Computed values

At the r2SCAN ΔSCF level, arsenic on the boron site next to a hydrogen interstitial defect (As(B)–Hᵢ) in zinc-blende BAs (charge -1, atom: As with 1 H at 1.58 Å and 4 As at 2.39 to 2.59 Å, part of the defect) (remark: such values missed their lab check; one k-point can split like atoms by about 0.3 eV) shows an As 3d core-level shift relative to the perfect crystal of -1.10 eV, an initial-state contribution to the As 3d core-level shift relative to the perfect crystal of -0.62 eV and a ΔE_B(As 3d) due to final-state effects (vs. the pristine host) of -0.48 eV. According to r2SCAN ΔSCF, Be on Ga's site next to interstitial H in zinc-blende GaAs (F-43m) (charge 0, atom: As with 1 H at 1.53 Å and 3 Ga at 2.46 to 2.47 Å, 1.5 Å from the defect) (remark: such values missed their lab check; one k-point can split like atoms by about 0.3 eV) has an As 3d core-level shift relative to the perfect crystal of 0.64 eV, an initial-state contribution to the As 3d core-level shift relative to the perfect crystal of 0.52 eV and a ΔE_B(As 3d) due to final-state effects (vs. the pristine host) of 0.12 eV.